First-principles data

compound  symmetry  system  method  remark  result  observed
trigonal Sc4Ga2CN  P-3m1  neutral vacant nitrogen site, 32-atom supercell  PBEsol  -  DOS near E_F (about ±0.4 eV) 0.598 states/eV per atom  -
UNi2Al3  Cmmm  La substituting for U, 1 in 6  r2SCAN  -  DOS near E_F (about ±0.4 eV) 0.609 states/eV per atom; spin polarization near the Fermi level 6.57 %; M_tot per cell 2.31 μ_B; maximum spin magnetic moment on a single atom 2.288 μ_B  -
orthorhombic CaAg4P2  Cmmm  -  HSE06  -  DOS near E_F (about ±0.4 eV) 0.195 states/eV per atom  -
D024 TiPt3  P63/mmc  Sr substituting for Ti (site 2 of 2), 1 in 12  MS2  -  DOS near E_F (about ±0.4 eV) 0.468 states/eV per atom  -
La2Pd4InGe3  P-4m2  -  r2SCAN+SOC  -  DOS near E_F (about ±0.4 eV) 0.548 states/eV per atom  -
trigonal LaIrSn  P31m  zinc incorporated on the tin sublattice, 1 in every 9 substituted  r2SCAN+SOC  -  DOS near E_F (about ±0.4 eV) 0.585 states/eV per atom  -
monoclinic Sc2Nb2Fe2SiGe3  Cm  -  v2-sregTM  -  DOS near E_F (about ±0.4 eV) 0.708 states/eV per atom  -
tetragonal FeSn2  I4/mcm  -  TASK  not the ground state  DOS near E_F (about ±0.4 eV) 0.546 states/eV per atom; spin polarization near the Fermi level -35.26 %; maximum spin magnetic moment on a single atom 2.849 μ_B  ordered moment = 1.64 μB (C16 (CuAl2 type), for Fe, 5 K)